Simulation summary

| formula | symmetry | system | theory | remark | result |
|---|---|---|---|---|---|
| Mg2B24C | P-4n2, No. 118 | electron carriers | HSE06 + spin-orbit coupling | - | S (900 K, doping 1e+18 cm⁻³) -624 μV/K; S (900 K, doping 1e+19 cm⁻³) -426 μV/K; S (900 K, doping 1e+20 cm⁻³) -240 μV/K; S (900 K, doping 1e+21 cm⁻³) -104 μV/K |
| Sb2O3 | Pccn, No. 56 | hole transport | r²SCAN + spin-orbit coupling | - | S (900 K, doping 1e+18 cm⁻³) 697 μV/K; S (900 K, doping 1e+19 cm⁻³) 499 μV/K; S (900 K, doping 1e+20 cm⁻³) 306 μV/K; S (900 K, doping 1e+21 cm⁻³) 143 μV/K |
| orthorhombic KCdF3 | Pnma | electrons | HSE06 + spin-orbit coupling | - | S (900 K, doping 1e+18 cm⁻³) -545 μV/K; S (900 K, doping 1e+19 cm⁻³) -348 μV/K; S (900 K, doping 1e+20 cm⁻³) -164 μV/K |
| CdSiN2 | I-42d, No. 122 | hole transport | r²SCAN + spin-orbit coupling | - | S (900 K, doping 1e+18 cm⁻³) 824 μV/K; S (900 K, doping 1e+19 cm⁻³) 626 μV/K; S (900 K, doping 1e+20 cm⁻³) 428 μV/K; S (900 K, doping 1e+21 cm⁻³) 240 μV/K |
| Cu2TiTe3 | C2/m, No. 12 | hole transport | r²SCAN + spin-orbit coupling | The undoped crystal's own electrons and holes change the coefficient by 10 μV/K or more up to 10²⁰ per cm³ at 300 K, up to 10²⁰ at 600 K and up to 10²⁰ at 900 K, and the second set's often at heavier doping and lower temperature too. Those values hang on the overlap, and on giving electrons and holes the same relaxation time. r2SCAN can close a real gap. HSE06 gives these bands a gap of 0.32 eV | S (900 K, doping 1e+18 cm⁻³) 31 μV/K; S (900 K, doping 1e+19 cm⁻³) 34 μV/K; S (900 K, doping 1e+20 cm⁻³) 60 μV/K; S (900 K, doping 1e+21 cm⁻³) 88 μV/K |
| LaP3O9 | C2221, No. 20 | electron carriers | HSE06 + spin-orbit coupling | - | S (900 K, doping 1e+18 cm⁻³) -580 μV/K; S (900 K, doping 1e+19 cm⁻³) -383 μV/K; S (900 K, doping 1e+20 cm⁻³) -198 μV/K; S (900 K, doping 1e+21 cm⁻³) -64 μV/K |
| HgCd3O4 | Pmn21, No. 31 | hole transport | r²SCAN + spin-orbit coupling | The undoped crystal's own electrons and holes change the coefficient by 10 μV/K or more up to 10²⁰ per cm³ at 300 K, up to 10²⁰ at 600 K and up to 10²¹ at 900 K, and the second set's often at heavier doping and lower temperature too. Those values, of which some even have their sign reversed, hang on the gap, and on giving electrons and holes the same relaxation time. r2SCAN usually makes a gap too narrow. HSE06 gives these bands a gap of 0.56 eV | S (900 K, doping 1e+18 cm⁻³) -66 μV/K; S (900 K, doping 1e+19 cm⁻³) -60 μV/K; S (900 K, doping 1e+20 cm⁻³) 21 μV/K; S (900 K, doping 1e+21 cm⁻³) 160 μV/K |
| Ga2GeO5 | Pnnm, No. 58 | electron carriers | r²SCAN + spin-orbit coupling | - | S (900 K, doping 1e+18 cm⁻³) -490 μV/K; S (900 K, doping 1e+19 cm⁻³) -294 μV/K; S (900 K, doping 1e+20 cm⁻³) -122 μV/K |
| YMoN3 | P21/m, No. 11 | electron carriers | r²SCAN + spin-orbit coupling | - | S (900 K, doping 1e+18 cm⁻³) -655 μV/K; S (900 K, doping 1e+19 cm⁻³) -458 μV/K; S (900 K, doping 1e+20 cm⁻³) -266 μV/K; S (900 K, doping 1e+21 cm⁻³) -112 μV/K |
| Sr3Nb2O8 | R-3m | holes | HSE06 + spin-orbit coupling | - | S (900 K, doping 1e+18 cm⁻³) 857 μV/K; S (900 K, doping 1e+19 cm⁻³) 658 μV/K; S (900 K, doping 1e+20 cm⁻³) 460 μV/K; S (900 K, doping 1e+21 cm⁻³) 262 μV/K |
| ThAl4C4 | I4/m, No. 87 | electron carriers | HSE06 + spin-orbit coupling | - | S (900 K, doping 1e+18 cm⁻³) -101 μV/K; S (900 K, doping 1e+19 cm⁻³) -159 μV/K; S (900 K, doping 1e+20 cm⁻³) -234 μV/K; S (900 K, doping 1e+21 cm⁻³) -72 μV/K |
| Si2Se3S | Cm, No. 8 | electron carriers | r²SCAN + spin-orbit coupling | - | S (900 K, doping 1e+18 cm⁻³) -632 μV/K; S (900 K, doping 1e+19 cm⁻³) -435 μV/K; S (900 K, doping 1e+20 cm⁻³) -243 μV/K; S (900 K, doping 1e+21 cm⁻³) -96 μV/K |